1. Cd3SnS2Se2 (Pmm2): PBEsol volume 21.9 Å³/atom
2. Ga<sub>2</sub>SiSe (I-42d), (110) face, 8.0 Å film: r2SCAN calculated smallest direct gap 1.384 eV
3. Fr<sub>2</sub>VBr<sub>6</sub> (Fm-3m), point defect In<sub>V</sub>, 1 in 4: r2SCAN lattice constant a 10.96 Å, mean distance from the doped site to its 6 nearest neighbours 2.707 Å, change in volume per atom 1.877 %
4. FePd4Pt4 (C2/m): TASK net magnetic moment 0.66 μB/atom